First-principles data

When Sr4Au [#221] is calculated with r2SCAN, the minimum strontium–gold bond distance d_min is 3.10 angstrom and the nearest-neighbour spacing d(Sr–Sr) is 4.39 angstrom.
When Ba2ScCl7 [#4] is calculated with r2SCAN+rVV10, the minimum scandium–chlorine bond distance d_min is 2.41 angstrom and the minimum barium–chlorine bond distance d_min is 2.97 angstrom.
We ran r2SCAN+rVV10 on Rb4CaCe3S8 [#166] and found that its minimum cerium–sulfur bond distance d_min is 2.82 angstrom, its minimum calcium–sulfur bond distance d_min is 2.87 angstrom and its minimum rubidium–sulfur bond distance d_min is 3.31 angstrom.
When AgCuS4 [P2/c] is calculated with r2SCAN, the nearest-neighbour spacing d(S–S) is 2.06 angstrom, the minimum copper–sulfur bond distance d_min is 2.24 angstrom and the minimum silver–sulfur bond distance d_min is 2.53 angstrom.
When YSc3Hf2N6 [#12] is calculated with r2SCAN, the minimum scandium–nitrogen bond distance d_min is 2.21 angstrom, the minimum hafnium–nitrogen bond distance d_min is 2.24 angstrom and the minimum yttrium–nitrogen bond distance d_min is 2.35 angstrom.
When ScCo2SiC [Cmcm] is calculated with r2SCAN, the minimum cobalt–carbon bond distance d_min is 1.72 angstrom, the minimum cobalt–silicon bond distance d_min is 2.27 angstrom and the minimum scandium–carbon bond distance d_min is 2.45 angstrom.
We ran r2SCAN on Y4GaSnN [#63] and found that its minimum yttrium–nitrogen bond distance d_min is 2.32 angstrom, its minimum yttrium–gallium bond distance d_min is 3.08 angstrom and its minimum yttrium–tin bond distance d_min is 3.11 angstrom.
We ran r2SCAN+rVV10 on La6PSe3S2 [#12] and found that its minimum lanthanum–phosphorus bond distance d_min is 2.92 angstrom, its minimum lanthanum–sulfur bond distance d_min is 2.93 angstrom and its minimum lanthanum–selenium bond distance d_min is 3.07 angstrom.